Q: What does LDA on rescaled PBEsol geometries give for the (335) facet of copper (Cu) (Fm3̄m) (unreconstructed, vicinal to (111)) (remark: not checked against measurements)?
A: The work function is 5.0 eV.
In experiments on Cu (Fm-3m), the work function is 4.7 eV (approximate value, photoelectric).